Crystal & Case & Theory & Remark & Segregation energy relative to a substitutional site in bulk MoSi$_{2}$ (negative = favorable segregation) [eV] \\
\hline
Ru substituting for Mo at the coincidence interface of tetragonal MoSi2(110) with Ti-terminated TiN(111) & substituting for Mo 3.5 Å from the interface plane, one solute atom per 0.71 nm², matched at 4:9 surface cells, rotated by 0.1°, TiN strained by 0.9% and 0.6% & DFT-r2SCAN & not checked against measurements; an idealized interface, with no sites tried inside the TiN & -0.13 \\
B substituting for Si at the coincidence interface of tetragonal MoSi2(110) with Ru(0001) & substituting for Si 1.3 Å from the interface plane, one solute atom per 1.24 nm², matched at 7:19 surface cells, rotated by 4.2°, Ru strained by 1.6% and 1.3% & DFT-r2SCAN & not checked against measurements; an idealized interface, with no sites tried inside the Ru & -0.70 \\